First-principles data

Ta3W2Pt5 (P4/mmm) was studied in revTPSS, where its theoretical band gap equals 0.00 eV.
Within PBEsol, ordered Ga0.5Al1.5O3 (R-3) (biaxially strained by +2% in the (0001) plane) is found to have an out-of-plane strain normal to (0001) of -0.984 %.